compound, symmetry, functional, unscreened free-carrier plasma energy ħω_p [eV], smallest eigenvalue of the unscreened plasma frequency tensor [eV], lowest plasmon energy [eV], solar absorptance of an opaque sample [%], luminous transmittance of a 10 nm thick film [%], spectral width of the hyperbolic regime [eV]
monoclinic Rh2SbAs, P21/m, r2SCAN, 3.15, 2.66, 19.94, 49, 24, 0.00
monoclinic Sc8MgC5, C2/m, r2SCAN, 1.37, 0.79, 12.29, 58, 38, 0.00